Simulation summary

Within MACE-MPA-0 (machine-learned potential), hafnium copper phosphide (HfCuP) (space group No. 187) is found to have an energy of formation of -0.70 eV/atom.
MgScAgNi (space group F-43m) was studied in hybrid DFT (HSE06), where its density of states within about 0.2 eV of the Fermi level equals 0.562 states/eV per atom, its mean Fermi velocity equals 6.445 10⁵ m/s, its shear modulus (Hill average) equals 30.23 GPa, its Young's modulus (Hill average) equals 81.28 GPa, its elastic constant C11 equals 118.0 GPa and its elastic constant C12 equals 71.77 GPa.
intermetallic Li$_{5}$Ag (space group No. 189) was studied in MACE-MPA-0 (machine-learned potential), where its shear modulus (Hill average) equals 9.21 GPa, its Young's modulus (Hill average) equals 23.95 GPa, its elastic constant C11 equals 31.50 GPa, its elastic constant C12 equals 18.86 GPa, its elastic constant C13 equals 7.70 GPa and its elastic constant C33 equals 48.73 GPa.
Within SevenNet-0 (machine-learned potential), lithium strontium copper chloride (LiSrCuCl$_{6}$) (space group No. 149) is found to have a volume of 24.7 Å³/atom.
lithium niobite (LiNbO$_{2}$) (uniaxial [11-20] strain of +3%, laterally clamped) was studied in GLLB-SC, where its calculated band gap equals 2.01 eV.
Within WC, intermetallic YAu$_{2}$Al (space group No. 225) (in the ZrAu$_{2}$Al lattice) is found to have a density of states within about 0.2 eV of the Fermi level of 0.405 states/eV per atom and a mean Fermi velocity of 7.928 10⁵ m/s.
CaThI$_{2}$Br$_{4}$ (space group No. 5) was studied in r2SCAN+D3(BJ), where its density equals 4.522 g/cm³, its mean distance to the nearest neighbour equals 2.904 Å, its lattice constant a equals 7.179 Å, its lattice constant b equals 12.52 Å, its lattice constant c equals 7.172 Å and its β of the conventional cell equals 105.5 °.
Within EAM (force field), intermetallic Ag$_{5}$AuCu$_{2}$ (space group No. 139) (remark: without LO-TO splitting) is found to have a top optical phonon of 204 cm-1.
calcium magnesium selenide (CaMg$_{3}$Se$_{4}$) (space group No. 8) (under uniaxial strain of -3.6% in the [010] direction) was studied in DFT (LDA), where its calculated band gap equals 2.22 eV.
intermetallic BaNiSn$_{3}$ (space group No. 107) (-2% biaxial strain parallel to (001)) was studied in SG4, where its volume equals 24.1 Å³/atom.
VNbAs$_{2}$P$_{2}$ (space group No. 8) was studied in DFT (r2SCAN), where its density equals 6.136 g/cm³, its mean distance to the nearest neighbour equals 2.480 Å, its lattice constant a equals 8.966 Å, its lattice constant b equals 3.281 Å, its lattice constant c equals 7.534 Å and its β of the conventional cell equals 119.7 °.
Within HSE06+BSE, BaNbNO$_{2}$ (space group No. 99) is found to have a refractive index at 589 nm with excitons of 2.391.